Calculated properties

rev-vdW-DF2//r2SCAN+rVV10 run on NiCl2(10-14) with a single NiCl2 unit added, reaction Ni(hfac)* + Cl* → NiCl(hfac)(g) at the added Ni atom (originally bonded to 4 Cl), 1.44 nm² supercell (remark: not checked against measurements) finished: etch product desorption energy = 1.41 eV
ωB97M-V//r2SCAN+rVV10 run on fluorinated (-111) facet of m-HfO2 carrying 18.3 F per square nanometre, reaction Hf(CH3CN)2* + 4 F* → Hf vacancy + HfF4(CH3CN)2(g) at a top Hf atom (originally bonded to already come out onto the surface, 6.3 Å from its site, and has 6 F), 1.31 nm² supercell with the surface rebuilt (remark: not checked against measurements; the surface has many rebuilt forms, and lower ones may exist; the surface is metastable, as it has a lower form) finished: etch product desorption energy = 4.54 eV
r2SCAN+rVV10 run on (001)-oriented CuCl2 surface, reaction CuH2* → Cu vacancy + CuH2(g) at a top Cu atom (originally bonded to 4 Cl), 1.67 nm² supercell (remark: not checked against measurements; a lower magnetic state may exist; a state may be metastable; an electron also moves, which the equation doesn't show; electrons also move or pair; includes a rearrangement of the surface) finished: etch product desorption energy = 4.73 eV
r2SCAN+rVV10 run on amorphous form of AlF3, reaction AlCl* + 2 F* → Al vacancy + AlF2Cl(g) at a top Al atom (originally bonded to 5 F), 1.39 nm² supercell (remark: not checked against measurements; one site of one small amorphous model) finished: etch product desorption energy = 4.28 eV
ωB97M-V//r2SCAN+rVV10 run on δ-ZnCl2(100), reaction Zn(Me2amd)* + Cl* → Zn vacancy + ZnCl(Me2amd)(g) (Me2amd = N,N'-dimethylacetamidinate) at a top Zn atom (originally bonded to 4 Cl), 1.82 nm² cell (remark: not checked against measurements) finished: etch product desorption energy = 2.79 eV
HSE06-D3(BJ)//r2SCAN+rVV10 run on LaF3(0001), reaction La(OH)* + 2 F* → La vacancy + LaF2(OH)(g) at a top La atom (originally bonded to 9 F), 1.33 nm² cell (remark: not checked against measurements) finished: etch product desorption energy = 5.97 eV
r2SCAN+rVV10 run on adsorbate-free In2O3(111) (bixbyite), reaction InCl3(N2H4)* + 3 H* (on O) → In vacancy holding 3 H + InCl3(N2H4)(g) at a top In atom (originally bonded to 5 O), 1.78 nm² supercell (remark: not checked against measurements; a state may be metastable; the last uptake includes an O atom's return to its site) finished: etch product desorption energy = 3.10 eV
ωB97M-V//r2SCAN+rVV10 run on (01-12)-oriented InF3 surface, reaction In(Me2amd)* + 2 F* → In vacancy + InF2(Me2amd)(g) (Me2amd = N,N'-dimethylacetamidinate) at a top In atom (originally bonded to 6 F), 1.17 nm² supercell (remark: not checked against measurements) finished: etch product desorption energy = 4.89 eV
RPBE//r2SCAN+rVV10 run on β-ZrF4 (100) surface, reaction Zr(NH2)2* + 2 F* → Zr vacancy + ZrF2(NH2)2(g) at a top Zr atom (originally bonded to 6 F), 1.54 nm² supercell (remark: not checked against measurements; a state may be metastable) finished: etch product desorption energy = 1.18 eV
r2SCAN+rVV10 run on Cu(111) with a single adatom, reaction CuCl(NH3)* → CuCl(NH3)(g) at the added Cu atom (originally bonded to 3 Cu), 1.37 nm² supercell (remark: not checked against measurements; a state may be metastable) finished: etch product desorption energy = 2.00 eV
rev-vdW-DF2//r2SCAN+rVV10 run on ScF3(100) at its fivefold site, reaction Sc(NH3)* + 3 F* → Sc vacancy + ScF3(NH3)(g) at a top Sc atom (originally bonded to 5 F), 1.62 nm² supercell (remark: not checked against measurements; the vacancy's form may be peculiar to r2SCAN+rVV10) finished: etch product desorption energy = 5.28 eV
HSE06-D3(BJ)//r2SCAN+rVV10 run on fluorinated (-111) facet of m-ZrO2 carrying 18.0 F per square nanometre, reaction Zr(Me2amd)2* + 2 F* → Zr vacancy + ZrF2(Me2amd)2(g) (Me2amd = N,N'-dimethylacetamidinate) at a top Zr atom (originally bonded to already come out onto the surface, 6.4 Å from its site, and has 6 F), 1.33 nm² supercell with the surface rebuilt (remark: not checked against measurements; includes a rearrangement of the surface; the surface has many rebuilt forms, and lower ones may exist; the surface is metastable, as it has a lower form) finished: etch product desorption energy = 3.83 eV
r2SCAN+rVV10 run on β-ZrF4(100) with one extra ZrF4 unit, reaction Zr(acac)2* + 2 F* → ZrF2(acac)2(g) at the added Zr atom (originally bonded to 6 F), 1.54 nm² supercell (remark: not checked against measurements) finished: etch product desorption energy = 2.97 eV
HSE06-D3(BJ)//r2SCAN+rVV10 run on amorphous HfF4, reaction Hf(NH3)* + 4 F* → Hf vacancy + HfF4(NH3)(g) at a top Hf atom (originally bonded to 6 F), 1.39 nm² cell (remark: not checked against measurements; one site of one small amorphous model) finished: etch product desorption energy = 3.32 eV
RPBE//r2SCAN+rVV10 run on fluorinated w-ZnO(10-10) (11.9 F/nm²), reaction Zn(Me2amd)2* → Zn vacancy + Zn(Me2amd)2(g) (Me2amd = N,N'-dimethylacetamidinate) at a top Zn atom (originally bonded to 4 F and 1 O), 1.34 nm² supercell (remark: not checked against measurements; the surface is metastable, as it has a lower form) finished: etch product desorption energy = 0.02 eV
rev-vdW-DF2//r2SCAN+rVV10 run on clean anatase TiO2(101), reaction Ti(acac)4* + 4 H* (on O) → Ti vacancy holding 4 H + Ti(acac)4(g) at a top Ti atom (originally bonded to 5 O), 1.55 nm² supercell (remark: not checked against measurements; crowded by its periodic images) finished: etch product desorption energy = 2.72 eV
RPBE//r2SCAN+rVV10 run on fluorinated α-Al2O3(0001) with 15.3 F/nm², reaction Al(en)* + 3 F* → Al vacancy + AlF3(en)(g) (en = ethylenediamine) at a top Al atom (originally bonded to 3 O and 3 F), 1.37 nm² supercell (remark: not checked against measurements) finished: etch product desorption energy = 0.90 eV
RPBE//r2SCAN+rVV10 run on LaCl3(10-10), reaction La(CH3)3* → La vacancy + La(CH3)3(g) at a top La atom (originally bonded to 8 Cl), 1.96 nm² cell (remark: not checked against measurements) finished: etch product desorption energy = 1.15 eV
HSE06-D3(BJ)//r2SCAN+rVV10 run on amorphous form of AlOF, reaction AlH2* + F* → Al vacancy + AlH2F(g) at a top Al atom (originally bonded to 4 F and 2 O), 1.39 nm² supercell with the surface rebuilt (remark: not checked against measurements; a state may be metastable; one site of one small amorphous model) finished: etch product desorption energy = 4.62 eV
r2SCAN+rVV10 run on clean h-La2O3(0001), reaction La(hfac)3* + 3 H* (on O) → La vacancy holding 3 H + La(hfac)3(g) at a top La atom (originally bonded to 6 O), 1.20 nm² supercell (remark: not checked against measurements; a state may be metastable; crowded by its periodic images) finished: etch product desorption energy = 5.38 eV
HSE06-D3(BJ)//r2SCAN+rVV10 run on fluorinated β-Ga2O3(010), θ(F) = 11.6 nm⁻², reaction Ga(CH3)3* → Ga vacancy + Ga(CH3)3(g) at a top Ga atom (originally bonded to 3 F and 2 O), 1.37 nm² supercell (remark: not checked against measurements; a state may be metastable; the surface is metastable, as it has a lower form) finished: etch product desorption energy = 2.56 eV
r2SCAN+rVV10 run on bare CoO(100), reaction Co(acac)2* + 2 H* (on O) → Co vacancy holding 2 H + Co(acac)2(g) at a top Co atom (originally bonded to 5 O), 1.42 nm² cell (remark: not checked against measurements; a structure isn't fully relaxed; another spin state is close in energy) finished: etch product desorption energy = 2.69 eV
RPBE//r2SCAN+rVV10 run on (010)-oriented YF3 surface, reaction Y(TMEDA)* + 3 F* → Y vacancy + YF3(TMEDA)(g) (TMEDA = tetramethylethylenediamine) at a top Y atom (originally bonded to 8 F), 1.66 nm² supercell (remark: not checked against measurements) finished: etch product desorption energy = 1.53 eV
ωB97M-V//r2SCAN+rVV10 run on (110)-oriented MgF2 surface, reaction MgH2* → Mg vacancy + MgH2(g) at a top Mg atom (originally bonded to 5 F), 1.58 nm² supercell (remark: not checked against measurements) finished: etch product desorption energy = 4.24 eV